DFT results

* MgInGaTe4 in I-4, #82: HSE06 hybrid DFT theoretical E_gap 2.15 eV
* DyMo4Tc2Se8 in P-1, #2: r2SCAN meta-GGA (remark: 4f levels left out) theoretical E_gap 0.00 eV
* N2S3O5 in P2_1/c, #14, (1 1 0) facet: r²SCAN+rVV10 surface energy σ 0.18 J/m^2
* NaCaLuF6 in Imm2, #44: r2SCAN meta-GGA ρ 5.02 g/cc, ΔE vs. competing phases 23 meV atom⁻¹, cohesive energy (E_coh) 5.45 eV atom⁻¹
* Er2Ni5B4 in C2/m: r2SCAN meta-GGA modulus of rigidity 83 GPa, modulus of elasticity 214 GPa
* Zr4FeCo in I422, #97, (1 1 0) facet: r2SCAN meta-GGA (remark: on (110), next to Co, Fe and Zr) DFT-r2SCAN energy of side-by-side H2 dissociation products -1.41 eV
* Sc5Hf5Ge6 in Amm2, #38: r2SCAN meta-GGA modulus of rigidity 74 GPa, modulus of elasticity 184 GPa
* B19 MoIr: DFT-LDA ρ 16.74 g/cc, ΔE vs. competing phases -81 meV atom⁻¹, N(EF) 0.65 per eV per atom
* AgHg2GaS4 in I-42m, #121: an optimally tuned hybrid (PBE-based) SR exact-exchange weight from optimal tuning 25.1 %, mean-square spread of the Wannier orbital chosen for optimal tuning 2.30 Å²
* BaSn(BO3)2 in R-3: G0W0@r²SCAN (with r²SCAN's spin-orbit coupling added) theoretical minimum direct band gap (G0W0+SOC) 7.11 eV, theoretical ΔEg (direct minus fundamental, SOC-corrected G0W0) 0.31 eV
* SrAg6Ge2 in P4/mmm, #123: r2SCAN meta-GGA modulus of rigidity 27 GPa, modulus of elasticity 72 GPa
* Sr2Fe2OSe2F2 in I4/mmm, #139: r2SCAN meta-GGA ΔHf -2.33 eV atom⁻¹